Relaxed structures from a DFT study of S on Te's site in Bi3SbTe6 (R-3m)

They can include metastable forms and reference structures, such as a clean host or a free molecule. Learned potentials proposed many of the starting structures, and made any amorphous part.

A periodic cell (Bi36SSb12Te71), relaxed in r2SCAN+rVV10:
120
Lattice="-4.3691 -12.6126 10.4233 -13.1074 2.5225 10.4233 -13.1074 -2.5225 -10.4233" pbc="T T T"
Te -15.326 -3.8 -6.692
Te -15.335 -6.226 -3.719
Te -10.872 -6.227 -3.717
Te -17.43 -2.602 -3.717
Te -8.779 -2.597 -3.713
S -13.105 -2.522 -3.345
Bi -15.292 -8.81 -2.041
Sb -17.471 -5.044 -2.005
Sb -8.742 -5.041 -2.002
Bi -13.105 -4.936 -2.005
Bi -19.644 -1.272 -2.039
Bi -15.196 -1.317 -2.005
Bi -11.013 -1.314 -2
Bi -6.565 -1.275 -2.031
Te -15.284 -11.338 -0.018
Te -17.474 -7.575 0.01
Te -8.736 -7.564 0.016
Te -13.101 -7.521 -0.014
Te -19.664 -3.779 0.011
Te -15.299 -3.789 0.041
Te -10.911 -3.785 0.043
Te -6.547 -3.777 0.02
Te -17.435 -0.019 -0.015
Te -13.106 0.01 0.041
Te -8.777 -0.022 -0.01
Te -4.378 -0.003 -0.007
Bi -19.662 -13.87 2.022
Bi -15.282 -13.867 2.013
Bi -21.843 -10.102 2.025
Sb -17.476 -10.098 2.009
Bi -13.101 -10.096 2.019
Bi -24.038 -6.294 2.031
Bi -19.649 -6.299 2.034
Bi -6.556 -6.292 2.045
Bi -26.209 -2.524 2.03
Sb -21.851 -2.514 2.01
Sb -13.104 -2.519 2.04
Sb -4.354 -2.515 2.014
Bi -15.301 -6.31 2.054
Bi -10.91 -6.306 2.057
Bi -17.485 -2.526 2.056
Bi -8.723 -2.526 2.061
Te -17.47 -12.567 3.724
Te -24.082 -8.86 3.722
Te -19.599 -8.873 3.727
Te -15.349 -8.882 3.732
Te -10.862 -8.874 3.733
Te -6.61 -8.86 3.734
Te -21.846 -4.967 3.727
Te -13.107 -4.982 3.75
Te -4.355 -4.967 3.737
Te -23.983 -1.273 3.727
Te -19.732 -1.28 3.735
Te -6.474 -1.284 3.741
Te -21.844 -12.618 3.781
Te -13.098 -12.607 3.769
Te -26.207 -5.033 3.792
Te -17.481 -5.047 3.806
Te -8.729 -5.045 3.81
Te -15.236 -1.29 3.751
Te -10.975 -1.292 3.755
Te -21.843 -7.568 6.635
Te -13.115 -7.578 6.635
Te -4.363 -7.554 6.626
Te -17.489 -0.004 6.633
Te -8.724 0 6.628
Te -19.569 -11.352 6.705
Te -15.379 -11.352 6.708
Te -24.076 -11.319 6.696
Te -10.873 -11.323 6.7
Te -6.618 -11.316 6.693
Te -26.207 -7.625 6.695
Te -17.48 -7.645 6.705
Te -8.74 -7.638 6.698
Te -15.235 -3.751 6.704
Te -10.983 -3.751 6.7
Te -19.728 -3.747 6.707
Te -6.483 -3.744 6.699
Te -13.109 -0.071 6.698
Sb -26.206 -10.086 8.416
Bi -21.825 -10.092 8.384
Sb -17.476 -10.098 8.42
Bi -13.126 -10.098 8.391
Sb -8.743 -10.095 8.418
Bi -4.365 -10.072 8.378
Bi -24.02 -6.29 8.385
Bi -19.675 -6.315 8.399
Bi -15.283 -6.318 8.397
Bi -10.936 -6.317 8.39
Bi -6.54 -6.312 8.39
Bi -17.479 -2.509 8.399
Sb -13.108 -2.524 8.421
Bi -8.735 -2.508 8.391
Bi -15.309 1.253 8.385
Bi -10.904 1.255 8.381
Te -26.198 -12.611 10.406
Te -24.014 -8.819 10.41
Te -19.66 -8.828 10.438
Te -15.291 -8.832 10.434
Te -10.931 -8.836 10.419
Te -6.553 -8.83 10.41
Te -17.477 -5.045 10.431
Te -13.106 -5.044 10.426
Te -8.737 -5.045 10.422
Te -15.29 -1.259 10.424
Te -10.917 -1.258 10.417
Bi -24.032 -11.34 12.443
Sb -21.836 -7.56 12.427
Sb -13.104 -7.562 12.426
Bi -19.658 -11.336 12.48
Bi -15.291 -11.337 12.482
Bi -10.91 -11.345 12.453
Bi -17.471 -7.575 12.466
Bi -15.277 -3.772 12.461
Te -17.474 -10.081 14.232
Te -21.856 -10.014 14.158
Te -13.092 -10.011 14.159
Te -15.222 -6.334 14.155
Te -15.221 -8.79 17.115
Te -17.473 -10.089 20.828

A periodic cell (Bi18SSb6Te35), relaxed in HSE06:
60
Lattice="-4.3691 -2.5225 -10.4233 8.7383 5.045 -10.4233 0 -15.1351 0" pbc="T T T"
Sb 4.36 -7.582 -18.842
Bi 4.364 -0.017 -18.825
Te 4.383 -10.029 -17.155
Te 2.131 1.226 -17.161
Te 2.237 -6.355 -17.126
Te 4.37 -2.53 -17.076
Te 0.033 -12.684 -14.153
Te 2.265 -8.823 -14.159
Te 6.479 -8.82 -14.151
Te 4.374 -5.107 -14.167
Te 0.013 -5.043 -14.228
Te 2.141 -1.199 -14.153
Te 6.601 -1.195 -14.158
S 4.371 2.521 -13.716
Bi -2.174 -11.355 -12.475
Bi 0.035 -7.555 -12.489
Sb 4.386 -7.556 -12.477
Bi -2.168 -3.799 -12.483
Bi 2.189 -3.774 -12.475
Bi 6.583 -3.76 -12.488
Sb 0.011 0.006 -12.482
Bi 2.279 -11.399 -12.433
Bi 4.376 0.103 -12.433
Bi 6.484 3.741 -12.422
Te 8.713 5.029 -10.458
Te -2.198 -13.87 -10.442
Te 0.025 -10.108 -10.448
Te 4.369 -10.075 -10.405
Te -2.174 -6.314 -10.445
Te 2.183 -6.294 -10.441
Te 6.554 -6.296 -10.446
Te -0.002 -2.538 -10.441
Te 4.367 -2.495 -10.447
Te 2.171 1.252 -10.408
Te 6.568 1.251 -10.405
Bi -0.027 -12.628 -8.388
Bi -2.218 -8.833 -8.4
Bi 2.165 -8.818 -8.382
Bi 6.537 -8.829 -8.4
Bi 4.35 -5.074 -8.402
Sb -0.016 -5.047 -8.42
Bi -2.182 -1.261 -8.412
Bi 2.16 -1.28 -8.386
Bi 6.555 -1.287 -8.382
Sb 4.35 2.511 -8.393
Te -2.249 -11.386 -6.704
Te 2.232 -11.375 -6.701
Te 4.364 -7.562 -6.651
Te -0.014 -7.499 -6.703
Te -2.123 -3.804 -6.732
Te 2.124 -3.825 -6.704
Te -0.02 -0.014 -6.651
Te 4.376 0.052 -6.7
Te 0.008 -10.082 -3.805
Te 2.135 -6.274 -3.743
Te -0.031 -2.595 -3.728
Te 2.24 1.292 -3.74
Bi -0.002 -12.593 -2.06
Sb 0.02 -5.038 -2.052
Te 0.012 -7.578 -0.018

A periodic cell (Bi18SSb6Te35, charge +2), relaxed in HSE06 with forces of up to 0.14 eV/Å left:
60
Lattice="-4.3691 -2.5225 -10.4233 8.7383 5.045 -10.4233 0 -15.1351 0" pbc="T T T"
Sb 4.322 -7.602 -18.922
Bi 4.374 -0.027 -18.717
Te 4.332 -10.01 -17.285
Te 2.118 -13.901 -17.137
Te 2.251 -6.389 -17.114
Te 4.388 -2.577 -17.022
Te 5.935 -9.273 -14.252
Te -0.014 -5.047 -14.261
Te 0.059 -12.662 -14.182
Te 4.349 -5.168 -14.167
Te 2.197 -1.247 -14.155
S 4.749 -11.391 -14.11
Te 2.104 -8.712 -14.136
Te 6.604 -1.251 -14.14
Bi -2.18 -11.33 -12.543
Bi 2.21 -11.187 -12.462
Bi 6.622 -3.852 -12.535
Bi -2.129 -3.791 -12.49
Bi 2.157 -3.84 -12.502
Sb 0.107 0.014 -12.51
Sb 4.213 -7.566 -12.397
Bi -0.082 -7.508 -12.444
Bi 4.397 -0.24 -12.263
Bi 6.701 3.704 -12.173
Te -2.197 -13.873 -10.51
Te 0.041 -10.144 -10.51
Te 6.515 -6.332 -10.477
Te 4.383 -2.526 -10.483
Te 4.335 -10.096 -10.399
Te -2.212 -6.301 -10.394
Te 2.147 -6.273 -10.414
Te 0.021 -2.533 -10.424
Te 2.204 1.271 -10.443
Te -4.291 -2.522 -10.338
Te 6.574 1.212 -10.348
Bi 6.522 -8.857 -8.451
Bi -2.234 -8.833 -8.393
Bi 2.152 -8.836 -8.367
Sb -0.041 -5.036 -8.394
Bi -2.116 -1.279 -8.359
Bi 2.158 -1.253 -8.4
Sb 4.375 2.48 -8.393
Bi 0.076 -12.628 -8.315
Bi 4.333 -5.157 -8.293
Bi 6.581 -1.317 -8.312
Te -2.26 -11.459 -6.78
Te 2.246 -11.381 -6.661
Te -0.03 -7.522 -6.705
Te -2.119 -3.777 -6.658
Te 2.121 -3.806 -6.7
Te 4.388 0.05 -6.688
Te 4.35 -7.61 -6.62
Te 0.032 -0.001 -6.623
Te 0.034 -10.153 -3.831
Te 2.111 -6.252 -3.784
Te -0.004 -2.578 -3.679
Te 2.293 1.303 -3.712
Sb 0.025 -5.078 -2.054
Bi 0.204 -12.536 -1.894
Te 0.02 -7.57 -0.072

A periodic cell (Bi18SSb6Te35), relaxed in DD-RSH-CAM:
60
Lattice="-4.3691 -2.5225 -10.4233 8.7383 5.045 -10.4233 0 -15.1351 0" pbc="T T T"
Sb 4.362 -7.582 -18.837
Bi 4.363 -0.019 -18.816
Te 4.383 -10.032 -17.128
Te 2.236 -6.354 -17.098
Te 2.135 1.228 -17.134
Te 4.371 -2.528 -17.04
Te 0.012 -5.044 -14.263
Te 0.035 -12.682 -14.18
Te 2.261 -8.826 -14.189
Te 6.481 -8.823 -14.179
Te 4.374 -5.105 -14.194
Te 2.145 -1.198 -14.18
Te 6.596 -1.196 -14.188
S 4.37 2.52 -13.74
Bi -2.175 -11.357 -12.486
Bi 0.036 -7.554 -12.499
Sb 4.384 -7.558 -12.482
Bi -2.167 -3.799 -12.493
Bi 2.187 -3.774 -12.486
Bi 6.584 -3.76 -12.499
Sb 0.009 0.005 -12.487
Bi 2.281 -11.399 -12.444
Bi 4.377 0.105 -12.444
Bi 6.481 3.74 -12.433
Te 8.713 5.029 -10.459
Te -2.197 -13.87 -10.443
Te 0.024 -10.108 -10.448
Te 4.369 -10.075 -10.405
Te -2.174 -6.315 -10.446
Te 2.183 -6.293 -10.442
Te 6.553 -6.296 -10.446
Te -0.002 -2.538 -10.442
Te 4.367 -2.495 -10.447
Te 2.171 1.251 -10.408
Te 6.568 1.251 -10.405
Bi -0.027 -12.63 -8.378
Bi -2.219 -8.833 -8.39
Bi 2.168 -8.817 -8.371
Bi 6.535 -8.829 -8.391
Bi 4.35 -5.074 -8.392
Sb -0.015 -5.045 -8.414
Bi -2.179 -1.26 -8.402
Bi 2.159 -1.278 -8.376
Bi 6.557 -1.285 -8.372
Sb 4.351 2.512 -8.389
Te -2.245 -11.384 -6.675
Te 2.23 -11.374 -6.673
Te -0.014 -7.5 -6.676
Te -2.127 -3.803 -6.705
Te 2.127 -3.824 -6.676
Te 4.376 0.05 -6.672
Te 4.366 -7.561 -6.616
Te -0.018 -0.012 -6.614
Te 0.008 -10.084 -3.841
Te 2.136 -6.275 -3.77
Te -0.032 -2.593 -3.756
Te 2.236 1.289 -3.769
Bi -0.002 -12.592 -2.07
Sb 0.017 -5.038 -2.056
Te 0.012 -7.578 -0.019

A periodic cell (Bi18SSb6Te35, charge +2), relaxed in DD-RSH-CAM:
60
Lattice="-4.3691 -2.5225 -10.4233 8.7383 5.045 -10.4233 0 -15.1351 0" pbc="T T T"
Sb 4.324 -7.598 -18.922
Bi 4.373 -0.029 -18.708
Te 4.328 -10.01 -17.272
Te 2.123 -13.901 -17.108
Te 2.252 -6.389 -17.085
Te 4.387 -2.575 -16.986
Te 5.949 -9.273 -14.274
Te -0.014 -5.046 -14.298
Te 0.063 -12.66 -14.209
Te 2.101 -8.716 -14.157
Te 4.35 -5.168 -14.195
Te 2.204 -1.242 -14.181
Te 6.596 -1.249 -14.168
S 4.757 -11.391 -14.132
Bi -2.183 -11.334 -12.554
Bi 2.219 -11.199 -12.474
Bi -0.081 -7.506 -12.453
Bi 6.622 -3.851 -12.545
Bi -2.128 -3.792 -12.5
Bi 2.156 -3.84 -12.513
Sb 0.104 0.012 -12.514
Sb 4.219 -7.568 -12.402
Bi 4.397 -0.22 -12.276
Bi 6.702 3.708 -12.178
Te -2.194 -13.872 -10.514
Te 0.037 -10.143 -10.509
Te 6.513 -6.329 -10.474
Te 4.383 -2.531 -10.485
Te 2.201 -13.862 -10.442
Te 4.334 -10.098 -10.401
Te -2.213 -6.302 -10.395
Te 2.147 -6.272 -10.413
Te 0.021 -2.533 -10.425
Te -4.288 -2.524 -10.336
Te 6.576 1.209 -10.345
Bi 6.513 -8.861 -8.446
Bi -2.236 -8.834 -8.383
Bi 2.156 -8.836 -8.357
Sb -0.041 -5.035 -8.388
Bi -2.113 -1.275 -8.353
Bi 2.158 -1.253 -8.393
Sb 4.376 2.482 -8.389
Bi 0.074 -12.632 -8.307
Bi 4.334 -5.156 -8.283
Bi 6.581 -1.316 -8.303
Te -2.257 -11.461 -6.748
Te -0.03 -7.525 -6.676
Te 2.122 -3.803 -6.67
Te 4.386 0.05 -6.66
Te 2.25 -11.379 -6.631
Te 4.353 -7.612 -6.584
Te -2.125 -3.774 -6.63
Te 0.032 -0.003 -6.588
Te 0.031 -10.159 -3.866
Te 2.113 -6.254 -3.813
Te -0.007 -2.577 -3.707
Te 2.284 1.304 -3.738
Sb 0.022 -5.078 -2.06
Bi 0.186 -12.543 -1.908
Te 0.02 -7.569 -0.074
